r2SCAN+rVV10 gives MgSi24As28 [C2/m] a calculated bandgap of 0.44 eV.
hybrid DFT (HSE06) predicts that Ba<sub>3</sub>SnMo<sub>4</sub>O<sub>16</sub> [No. 5] has a calculated bandgap of 4.08 eV.
hybrid DFT (HSE06) predicts that Tl<sub>2</sub>Zn<sub>3</sub>Se<sub>4</sub> [No. 115] has a calculated bandgap of 1.25 eV.
r2SCAN+rVV10 gives La<sub>31</sub>YCTe<sub>23</sub> [No. 1] a calculated bandgap of 0.00 eV.